A copper substitutional on nickel (Cu_Ni) in monoclinic zirconium nickel germanide Zr₂NiGe₂ (C2/m, no. 12) (1 out of 6) was studied in SevenNet-0 (machine-learned potential), where its substitution energy equals 0.66 eV.
Within r2SCAN+rVV10, a copper substitutional on ruthenium (Cu_Ru) in tetragonal AsGeRu₂Sr (I4mm, no. 107) (1 out of 10) is found to have a substitution energy of 0.62 eV.
A tellurium substitutional on antimony (Te_Sb) in trigonal strontium manganese antimonide SrMn₂Sb₂ (P3̄m1, no. 164) (1 out of 12) was studied in PBEsol, where its substitution energy equals -0.35 eV.
A niobium substitutional on indium (Nb_In) in Ni3Sn-type InTi₃ (1 out of 6) was studied in r2SCAN+SOC, where its substitution energy equals 1.28 eV.